r²SCAN run on orthorhombic MgMn2Ni2O8 (Cmce) finished: largest on-site spin moment = 1.650 μ_B
WC run on ZrNiSn (F-43m), on the lattice of ZrPtSn finished: largest on-site spin moment = 0.000 μ_B